Simulation summary

Compound, System, Method, Remark, Initial-state Zn 1s core-level binding energy shift relative to the Zn average in the defect-free film [eV], Defect-induced initial-state shift in the Zn 1s binding energy of the same atom [eV]
low-density a-InGaZnO4 (ρ = 4.75 g/cm³), "Zn atom (bonded to 4 O; 2.57 Å from the defect) at interstitial H (charge +1; as a hydroxyl; nearest metals Zn at 2.5 Å, In at 2.6 Å, Zn at 2.6 Å, In at 2.8 Å and In at 3.0 Å)", r2SCAN, "not checked against measurements; a learned potential made the glass; without the cell's charged background, about 0.2 eV higher per unit of positive charge; with the core hole its sign may differ", 0.53, 0.36